Computed values

Task: estimate the r2SCAN+D3(BJ) result for Pt2Sn3Te10 (space group P-3m1).
Answer: density of states within about 0.4 eV of the Fermi energy 0.354 states/eV per atom

Q: What does DFT (r2SCAN) give for GaPt2Pu2 (space group P4/mbm) (remark: not the ground state)?
A: The volume per atom is 21.7 Å3/atom.